Calculated properties

Ta4NiIr7 (space group C2/m, no. 12) (-2% biaxial strain in the (001) plane) was studied in r2SCAN, where its min. optical phonon freq. at Γ (imag. as negative) equals 55.46 1/cm. CaPdCuZn (space group R3m) was studied in PBEsol, where its DOS within ~0.2 eV of E_F equals 0.409 states/eV per atom, its mean carrier speed at the Fermi energy equals 7.644 10⁵ m/s, its Hill-averaged shear modulus G_H equals 27.59 GPa, its Young's modulus E in the Hill approximation equals 71.29 GPa, its elastic stiffness coefficient c11 equals 135.4 GPa and its elastic stiffness coefficient c12 equals 56.14 GPa. Within MS-B86bl, HfGeO4 (space group Cmmm, no. 65) is found to have a hole effective mass (harmonic mean over directions) of 1.714 m_e. Within rVV10, VN2F4 (space group P-1) (remark: doubtful) is found to have a hole effective mass (harmonic mean over directions) of 7.070 m_e. Within PET-OMat-S (machine-learned potential), TiVGe (space group I4/mmm, no. 139) is found to have a min. optical phonon freq. at Γ (imag. as negative) of 121.3 1/cm. HfRh2Zn (space group Fm-3m, no. 225) was studied in r2SCAN, where its volume equals 15.1 Å³/atom. Nb2Pd (space group I4/mcm, no. 140) was studied in PBEsol (remark: doubtful), where its resistivity ρ at 300 K equals 97.7 μΩ cm. Within PBEsol, Pb2HfZrO6 (space group P1, no. 1) (at 1.5 GPa) is found to have a longest Zr–X distance (X = first-shell neighbor) of 2.221 angstrom and a volume change of -1.367 %. Within PET-OMat-S (machine-learned potential), TiMoInC (space group P63mc, no. 186) is found to have a compression modulus of 139 GPa. PtIrNi2Al4 (space group Pmm2) was studied in r2SCAN (remark: doubtful: the k-mesh, or the interpolation on it, may be too coarse), where its DOS within ~0.2 eV of E_F equals 0.328 states/eV per atom. Y6In3PN2 (space group C2/m, no. 12) (on the lattice of Sc6In3PN2) was studied in r2SCAN, where its min. optical phonon freq. at Γ (imag. as negative) equals 68.36 1/cm. Sr2Mg2Zn2Si3Ge (space group C2) was studied in r2SCAN, where its volume equals 20.9 Å³/atom.